First-principles data

[PBEsol on HSE06 geometries] bixbyite indium sesquioxide, interstitial F atom paired with Mo incorporated on the In sublattice, charge +1, spin 1/2, on the In site with 6 O at a mean 2.19 Å, about C1 symmetry, nucleus: In with 6 O at 2.12 to 2.25 Å, 3.37 Å from the atom with the most spin: e²Qq/h of ¹¹⁵In = 126 MHz, spin-up minus spin-down electron count in the atom's Voronoi cell = 0.006 electrons